Simulation summary

HSE06 gives TaAlPb2O6 (P4/mmm) (lattice fixed to that of Pb2FeTaO6) an onset of strong absorption (10 per μm) of 4.323 eV, a reflectance at 589 nm of 17.52 %, a refractive index at 589 nm of 2.440, an extinction coefficient at 589 nm of 0.000, a refractive index at 193 nm of 2.280 and an extinction coefficient at 193 nm of 1.821.

r2SCAN gives SnCs2F2Br2Cl2 (Fmmm) a formation energy of -2.1 eV per atom.

PET-OMat-S (machine-learned potential) gives YAgCuZn (F-43m) (remark: doubtful: the cell is unstable against strain in DFT) an elastic constant C11 of 86.28 GPa, an elastic constant C12 of 74.63 GPa and an elastic constant C44 of -36.40 GPa.

SevenNet-0 (machine-learned potential) predicts that Rh6Nb7 (R-3m) has an elastic constant C44 of 24.11 GPa, a Poisson's ratio (Hill average) of 0.420, a longitudinal speed of sound in a polycrystal of 5.010 km/s, a transverse speed of sound in a polycrystal of 1.865 km/s and an elastic Debye temperature of 247.6 K.

r²SCAN+D3(BJ) gives GaBr2I (C2/m) an electron effective mass of 1.14 electron masses.

PET-OMat-S (machine-learned potential) predicts that In5Au (Cmmm) (remark: without LO-TO splitting) has a highest zone-center phonon of 103 cm⁻¹.

PBEsol gives Al2Ta2Ti (P4/mbm) a formation energy of -0.2 eV per atom.

SevenNet-l3i5 (machine-learned potential) gives LiLu2NbO6 (P21/c) (+1.6% biaxial strain in the (010) plane, other dimensions held) an energy relative to the unstrained cell of 3.693 meV/atom and a mean in-plane stress, positive in tension of 2.923 GPa.

HSE06 gives Re8V (I4/mmm) a volume of 14 Å³ per atom.

r2SCAN predicts that CsK3S2 (P-4m2) has an elastic Debye temperature of 168.6 K.

MACE-MPA-0 (machine-learned potential) predicts that AlIn2Sc2N5 (R-3m) (R-3m-ordered, unlike-pair fraction 0%) has a volume of 11 Å³ per atom.

PBEsol predicts that PdS (P6_3/mmc) ((0001) biaxial strain, ε = -2%) has a lowest optical phonon at the zone centre (negative if imaginary) of 100.1 cm⁻¹.